formula & space group & functional & excess enthalpy over a mechanical mixture of P2/m SrCaSn$_2$Te$_4$ and P2/m SrCaPb$_2$Te$_4$ [meV atom⁻¹] \\
\hline
Sr$_2$Ca$_2$Sn$_3$PbTe$_8$ & C2/m & PET-OMAD-S (machine-learned potential) & -1.258 \\
SrCaSnPbTe4 & P2/m & DFT-HSE06 & -2.325 \\